With r2SCAN+rVV10//rev-vdW-DF2, we obtain for Rh(CO)2(a) → Rh(CO)(a) + CO(a) on the rhodium (100) surface (remark: the same calculation in rev-vdW-DF2 missed its lab check; an earlier saddle may be higher) an activation barrier relative to the adsorbed reactant of 0.11 eV.
Calculations on the Ge-Si bond-breaking step in wet etching of SiGe (modeled by the Ge(SiH3)(OH)2-SiH3 cluster) by liquid water (microsolvated by 4 additional waters, in pure water, associative channel) with r2SCAN-D4/SMD//B3LYP-D4 (remark: this method missed its lab check; in ωB97M-V/SMD it lies below a neighboring minimum, so is no barrier from that side) yield a free energy of TS1 with respect to the isolated reactants at 25 °C (Ge–O formation with 2 H transfers) of 65.8 kJ/mol.
With LAK on r2SCAN geometries, we obtain for an O atom (bonded to 3 In and 1 Zn; 3.59 Å from the defect) at an O vacancy (charge +2; the missing O was bonded to 1 In, 1 Ga and 2 Zn; nearest metals In at 2.2 Å, Zn at 2.3 Å, Ga at 2.5 Å, Zn at 2.6 Å and In at 3.6 Å) in amorphous InGaZnO_x (In/Ga/Zn molar ratio 3/2/1) (remark: such values missed their lab check; a learned potential made the glass; includes a lasting rearrangement of the glass) a C_Q(¹⁷O) of 2.45 MHz.
With r2SCAN meta-GGA, we obtain for Co at a Ni site of the [1-10] Σ9 (221) symmetric tilt grain boundary in NiAl with the CsCl structure (solute on the Ni site 2.7 Å away from the interface plane, boundary area of 0.74 nm² per solute atom) (remark: not checked against measurements) a segregation energy E_seg (zero: solute substituting in bulk NiAl, negative: bound) of 0.19 eV.
With r2SCAN meta-GGA, we obtain for the (Al_C–B_C) defect complex in diamond (C) (charge +1, nearly C3v symmetry, local vibrational mode: the highest of 2) a fractional contribution of the defect's boron atom to the kinetic energy of the mode of 0.28, a fraction of the mode's kinetic energy on a C atom 1.52 Å from the defect's B atom (largest fraction among 3 such atoms) of 0.26, a kinetic energy fraction of the mode localized on the 2nd largest contributor of the 3 C neighbors at 1.52 Å from the defect B of 0.13, a 3rd largest fractional contribution to the mode kinetic energy among the 3 C neighbors 1.52 Å away from the B of the defect of 0.04 and an angle between ⟨110⟩ and the displacement of the defect B atom of 18 °.
Calculations on the (Al_In–N_O) defect complex in bixbyite In2O3 (charge 0, C1 symmetry, local vibrational mode: the 3rd highest of 3, in a phonon gap) with r2SCAN meta-GGA yield an angle between ⟨111⟩ and the displacement of the defect Al atom of 18 °.
With LAK on r2SCAN geometries, we obtain for an In atom (bonded to 5 O at 2.09 to 2.19 Å) in amorphous InGaZnO_x (In/Ga/Zn molar ratio 2/1/3) (no defects, quench #7) (remark: such values missed their lab check, which had only other elements; a learned potential made the glass) a quadrupole coupling constant C_Q of ¹¹⁵In of 147 MHz.
Calculations on the antipolar Pbca phase of HfO2 with Sc substituted on 6.25% of the cation sites and 1.56% of the O sites vacant for charge compensation (lattice-matched to the polar phase's (001) plane under -2% biaxial strain, own minimum-energy orientation, cation disorder from a single Hf30Sc2O63 SQS) with r2SCAN+rVV10 (remark: not checked against measurements) yield a theoretical energy band gap (counting any defect levels) of 4.0 eV.
With detailed balance with unit sticking on optB88-vdW//rev-vdW-DF2, we obtain for C2H4 on the Al/Cu-terminated η2-CuAl(001) surface, with a the longest and b the shortest cell axis (remark: the same calculation in rev-vdW-DF2 missed its lab check on binding energies) a lg(k_des/s⁻¹) at T = 200 °C of 1.5, a lg(k_des/s⁻¹) at T = 300 °C of 4.2 and a lg(k_des/s⁻¹) at T = 400 °C of 6.0.
Calculations on the reaction Co(CH3N(CH2)CH2CH2N(CH3)CH3)* → Co* + CH3N(CH2)CH2CH2N(CH3)CH3* on Al/Co-terminated CoAl(110) precovered with 2.2 I per nm² (cell cross-section 0.91 nm^2) with r2SCAN+rVV10//rev-vdW-DF2 (remark: the same calculation in rev-vdW-DF2 missed its lab check on clean surfaces' barriers; the barrier may be too high, as the path starts above the reactants' lowest state; the energy of spin polarization is rev-vdW-DF2's; only an estimate, as no saddle converged; the slab's lower magnetic state isn't used; the clean surface's value is doubtful) yield a transition-state destabilization relative to the clean surface, both energies referenced to the gas (positive = less stable) of -0.03 eV.
With optB88-vdW on rev-vdW-DF2 geometries, we obtain for an ordered monolayer of the alkyne C14H26 (R-C≡CH → RCC* + ½ H2, R = dodecyl) on (111) face of bare silver (coverage 3.97 molecules nm⁻², 2 per surface cell) (remark: not checked against measurements) a monolayer formation energy per molecule from the uncoated substrate and the vapor (negative values favorable) of -1.37 eV.
Calculations on a Zn atom (with a share of the trapped electrons; neighbours O at 1.93, 2.03 and 2.15 Å; nearest metal In at 2.60 Å; 1.76 Å from the defect) at an O vacancy (charge 0; the missing O was bonded to 1 In and 2 Zn; nearest metals In at 1.2 Å, Zn at 1.8 Å, Zn at 1.8 Å, In at 3.4 Å and Zn at 3.5 Å) in amorphous indium-zinc oxide (1:1 In:Zn) with LAK ΔSCF on r2SCAN geometries (remark: not checked against measurements; a learned potential made the glass) yield a ΔE_B(Zn 2p) with respect to the pristine-film Zn average of 0.25 eV.
With HSE06 on r2SCAN geometries, we obtain for an O atom (bonded to 2 In and 2 Zn; 3.97 Å from the defect) at interstitial H (charge +1; as a hydroxyl; nearest metals Zn at 2.4 Å, In at 2.5 Å, In at 2.6 Å, In at 2.7 Å and Zn at 2.8 Å) in amorphous In-Zn oxide (In:Zn = 2:1) (remark: such values missed their lab check; a learned potential made the glass) a C_Q(¹⁷O) of 2.52 MHz.
Calculations on a C atom (in a molecule with no bond to the surface; bonded to H and 2 C; one of 2 alike) of intact adsorbed thiophene on amorphous HfO2 with 6.7 OH per nm² (coverage 0.84 per nm²) with r2SCAN on r2SCAN+rVV10 geometries (remark: one small patch, and a learned potential made the glass) yield an atoms-in-molecules (AIM) charge on C in the ground state of 0.03 e, a net Bader charge of the core-ionized carbon atom, core-hole charge included of -1.23 e, a Bader electrons gained by the adsorbate upon core-hole creation (overestimates the charge transfer) of 0.11 and a CLS_max − CLS_min for C 1s over like atoms (initial state) of 0.06 eV.
Calculations on Pd on Y's site in rhombohedral YOF (R-3m) with r2SCAN with HSE06 band edges (remark: less sure for a partly filled d or f shell; the host's gap may be too narrow) yield a trap level E_t − E_v (−/2−) of 4.13 eV, a trap depth E_c − E_t (−/2−) of 2.51 eV, a trap level E_t − E_v (2−/3−) of 5.02 eV and a trap depth E_c − E_t (2−/3−) of 1.62 eV.
With DFT (PBEsol), we obtain for the manganese impurity atom on the (111) facet of Ir (No. 225) (referenced to manganese replacing a surface-layer iridium atom in the middle of the terrace, one solute per 8.1 Å of step, on unreconstructed vicinal (332) with terraces of width 12.5 Å and close-packed B steps exposing triangular microfacets) (remark: not checked against measurements) a site energy for substitution of a step-edge Ir atom of -0.40 eV, a site energy of the solute embedded in the lower terrace in place of a top-layer iridium atom at the step foot of 0.13 eV, an energy of the adatom site at the step, with the extra Ir atom at its bulk chemical potential of -0.06 eV and a terrace adatom site energy E_site (bulk reference for the extra host Ir atom) of 0.69 eV.